Task: estimate the r2SCAN result for an In atom (bonded to 6 O; 2.73 Å from the defect) at interstitial H (charge -1; as a hydroxyl; nearest metals In at 2.6 Å, In at 2.7 Å, Ga at 2.8 Å, In at 2.8 Å and In at 3.0 Å) in amorphous InGaZnO4 (cooled at 270 K/ps) (remark: such values missed their lab check, which had only other elements; a learned potential made the glass; metals trap two of the electrons, and in HSE06 such forms are almost never as stable as charge +1; includes a lasting rearrangement of the glass).
Answer: QCC C_Q for In-115 -396 MHz and EFG tensor asymmetry 0.31